## low-density amorphous InGaZnO4 (5.24 g/cm³), Zn atom (bonded to 4 O; 3.88 Å from the defect) at interstitial H (charge -1; as a hydroxyl; nearest metals In at 2.5 Å, In at 2.7 Å, Zn at 2.8 Å, In at 2.8 Å and In at 3.1 Å)
LAK on r2SCAN geometries results
remark: such values missed their lab check; a learned potential made the glass; metals trap two of the electrons, and in HSE06 such forms are almost never as stable as charge +1; includes a lasting rearrangement of the glass
⁶⁷Zn quadrupolar coupling constant C_Q: -29.2 MHz